First-principles data

Formula; Case; Theory; Minimum Ru–Mo separation [angstrom]; Ruthenium solute charge by Bader partitioning [e]; Solute-induced expansion normal to the boundary (relative to the clean boundary) [angstrom]
Ru-doped Σ9 (114)[11̄0] symmetric tilt grain boundary in bcc Mo; Mo-site substitution, solute areal density 1.19 nm⁻²; r2SCAN; 2.49; -1.05; -0.04